Cl-terminated Ge(111) with one Cl per top-layer Ge atom, etch step (*Ge)3GeCl + HCl(g) → (*Ge)2GeCl2 + *GeH (HCl breaking the Ge-Ge back bond), lateral cell area of 1.25 nm²; r2SCAN+rVV10; length of the new Ge-Cl bond in the product 2.15 Å; length of the new Ge-H bond in the product 1.54 Å
Si0.5Ge0.5(100)-(2×1):H (1 H per dimer atom), reaction Ge-H* + PCl3 → Ge-Cl* + PHCl2, lateral cell area: 1.22 nm²; r2SCAN+rVV10 (remark: one random arrangement of the alloy); length of the new Ge-Cl bond in the product 2.19 Å